Computed values

r2SCAN+SOC run on CsTlGeCl5Br (space group Imm2) finished: enthalpy of formation = -1.32 eV/atom
PET-OMAD-S (machine-learned potential) run on AlGaNAs (space group Pmn2₁, orthorhombic) finished: enthalpy of formation = -0.56 eV/atom
SCAN run on Co₂SrAs₂ (space group I4/mmm, tetragonal) (remark: doubtful: it includes the strain energy of another functional's geometry) finished: enthalpy of formation = -0.62 eV/atom
hybrid DFT (HSE06) run on AlGaSe3 (space group Cc) finished: enthalpy of formation = -0.85 eV/atom
DFT (PBEsol) run on In₄AuAgSc₆ (space group I4/mmm, tetragonal) finished: enthalpy of formation = -0.53 eV/atom
r2SCAN+SOC run on Hf₂TiCN₂ (space group I4mm, tetragonal) finished: enthalpy of formation = -1.65 eV/atom
SevenNet-0 (machine-learned potential) run on ThCr2Si2-type Co₂ScSi₂ finished: enthalpy of formation = -0.83 eV/atom
RPA@r2SCAN run on LaZrCo2Si2 (space group P-3m1) finished: enthalpy of formation = -0.62 eV/atom
rMS-RPBEl run on V₂ZrS₃Se₃ (space group P3m1, trigonal) (remark: doubtful: it includes the strain energy of another functional's geometry) finished: enthalpy of formation = -0.91 eV/atom
rSCAN run on MnRb₂Cl₄Br₂ (space group I4/mmm, tetragonal) (remark: doubtful: it includes the strain energy of another functional's geometry) finished: enthalpy of formation = -1.63 eV/atom
DFT (r2SCAN) run on Ca₈BaAsP₅ (space group P1, triclinic) finished: enthalpy of formation = -1.32 eV/atom
DFT (r2SCAN) run on Hg₅S₃SeTe (space group Imm2, orthorhombic) finished: enthalpy of formation = -0.21 eV/atom
SevenNet-l3i5 (machine-learned potential) run on K₂RbCsI₄ (space group P2/m, monoclinic) finished: enthalpy of formation = -1.62 eV/atom
PET-MAD-S 1.6 (machine-learned potential) run on Al₂S₂Te (space group I4₁md, tetragonal) finished: enthalpy of formation = -1.07 eV/atom
SevenNet-0 (machine-learned potential) run on Ga₆Ni₂Zr₃Hf (space group R3m, rhombohedral) finished: enthalpy of formation = -0.55 eV/atom
DFT (PBEsol) run on Cd2AgAlTe4 (space group I-42m) finished: enthalpy of formation = -0.34 eV/atom
hybrid DFT (HSE06) run on SnNiIn (space group F4̄3m, cubic) finished: enthalpy of formation = -0.24 eV/atom
DFT (r2SCAN) run on Ir₃Sr₂Ge (space group R3̄m, rhombohedral) finished: enthalpy of formation = -0.41 eV/atom
DFT (r2SCAN) run on SnNi₃La₂ (space group P6̄m2, hexagonal) finished: enthalpy of formation = -0.39 eV/atom
DFT (PBEsol) run on Co₄Sb₃AsS₄ (space group P1, triclinic) finished: enthalpy of formation = -0.47 eV/atom
optB86b-vdW run on PdCaN (space group P4₂/mmc, tetragonal) finished: enthalpy of formation = -0.67 eV/atom
DFT (LDA) run on CTiV (space group P-3m1), 4 + 4 superlattice (remark: doubtful: it includes the strain energy of another functional's geometry) finished: enthalpy of formation = -0.56 eV/atom
RPA@r2SCAN run on indium sulfide bromide (InSBr) (space group C2/m, monoclinic) finished: enthalpy of formation = -0.91 eV/atom
BEEF-vdW run on Zn₃CdMgO₅ (space group R3m, rhombohedral) finished: enthalpy of formation = -1.63 eV/atom